First-principles data

1. In3GaP4 in P-43m: PBEsol+D3(BJ) (remark: doubtful: it includes the strain energy of another functional's geometry) ΔH_mix relative to InP (F4̄3m) and GaP (F4̄3m) 11.69 meV atom⁻¹